First-principles data

crystal & space group & case & theory & result \\
\hline
tetragonal GeZn$_3$O$_4$ & No. 123 & - & GGA-PBE & near-Fermi-level density of states (DOS, window half-width ≈ 0.2 eV) 0.063 states/eV per atom \\
InB2N2Sb & P3m1 & at 1.5 GPa & r²SCAN+rVV10 & near-Fermi-level density of states (DOS, window half-width ≈ 0.2 eV) 0.123 states/eV per atom \\
β-Ga & - & - & GGA-PBEsol & near-Fermi-level density of states (DOS, window half-width ≈ 0.2 eV) 0.349 states/eV per atom; energy relative to the I$\bar{4}$3d phase 3.45 meV atom⁻¹ \\
tetragonal Re$_4$Ag & No. 139 & - & GGA-PBEsol & near-Fermi-level density of states (DOS, window half-width ≈ 0.2 eV) 1.005 states/eV per atom \\